DFT results

Within r²SCAN ΔSCF on r²SCAN+rVV10 geometries, a surface Ni atom (bonded to 5 Si, and to C and Al of the adsorbate; 0.2 Å above the adsorbate-free surface's top heavy atom) beside intact adsorbed AlMe3 on bare NiSi(010), in the setting Pnma, whose b is the shortest axis (coverage 0.89 per nm²) (remark: its lab check passed, but had no case like this; the thin slab distorts; the surface is metastable, as it has a lower form; its calibration, in a metal, may not carry over; at best metastable, as a reacted form is lower) is found to have a Ni 2p3/2 core-level binding energy relative to EF (calibrated against one experimental peak) of 853.00 eV.